When an In atom (bonded to 4 O at 2.06 to 2.10 Å) in InGaZnO4 (amorphous) (defect-free, quenched sample 7) is calculated with HSE06 on r2SCAN geometries (remark: such values missed their lab check, which had only other elements; a learned potential made the glass; the sign means little, as η is near 1), the ¹¹⁵In C_Q is 191 MHz.